Calculated properties

α-cristobalite SiO2(101) slab with 4.9 surface NH2 sites per nm², reaction N-H* + AlMe3 → N-AlMe2* + CH4 (first ligand exchange), cell area 1.63 nm² by r²SCAN+rVV10 (remark: this method missed its lab check on barriers; the surface is metastable, as it has a lower form) -> activation energy from the adsorbed state 1.19 eV, ΔE‡ relative to separated reactants -0.37 eV, activation barrier for the reverse reaction, starting from the adsorbed products 1.39 eV
Si(100)-(2×1), with one H on each dimer atom, etch step (*Si)2(*SiH)SiH + HF(g) → (*Si)2SiHF + *SiH2 (HF breaking the Si-Si dimer bond), 1.18 nm² cell by RPBE//r²SCAN+rVV10 (remark: r2SCAN+rVV10 missed its lab check on barriers) -> activation energy from the adsorbed state 1.50 eV, energy of the transition state relative to the isolated reactants 1.54 eV, reverse barrier 2.30 eV, overall energy barrier (largest energy rise from any state to any later state) 1.54 eV